Crystal & Space group & Case & Theory & Remark & Result \\
\hline
MgLa2Cu3Zn4 & P-4m2 & neutral La-on-Mg antisite defect, 40-atom supercell & r2SCAN+SOC & - & density of states within about 0.4 eV of the Fermi level 0.662 states/eV per atom \\
Bi3As5Se12 & Pm & - & mTASK & - & hole mass (harmonic mean over directions) 0.849 m_e \\
CsVSe2 (001) surface & C2/c & 5.3 Å thick film & HSE06 & - & calculated band gap 1.63 eV \\
Co3Pd & Pm-3m & - & AM05 & doubtful: it includes the strain energy of another functional's geometry & formation energy 0.10 eV/atom \\
ZrTiZnGa (100) surface & I-4m2 & 8.3 Å thick film & PBEsol & - & surface energy 1.77 J/m2 \\
TiMoS2SeTe & Pm & - & rVV10 & - & volume 21.7 Å³/atom \\
Ti3Co5B2 & P4/mbm & neutral B vacancy, 40-atom cell & r2SCAN & - & density of states within about 0.4 eV of the Fermi level 0.518 states/eV per atom \\
MgHfPt14 & P4/mmm & neutral Hf-on-Pt antisite defect (site 1 of 5), 32-atom supercell & r2SCAN & - & density of states within about 0.4 eV of the Fermi level 0.919 states/eV per atom \\
La3Pt3Ge & P-1 & substitutional Zn on the Ge site, 1 out of 4 & r2SCAN & - & density of states within about 0.4 eV of the Fermi level 0.690 states/eV per atom \\
Mg2SiO4 & Fd-3m & Pt substituting for Si, 1 in 8 & PBEsol+U & - & net spin moment of the cell 1.999 μB; largest spin moment on one atom 1.064 μB \\
scheelite strontium tungstate & I41/a & - & DD-PBE0 & - & calculated widest gap near the Fermi level 7.289 eV; calculated gap between filled and empty levels 7.289 eV \\
TaMo2S6 & Cm & two-dimensional crystal, layer count 1 & r2SCAN+D3(BJ)-ATM & - & work function 5.97 eV \\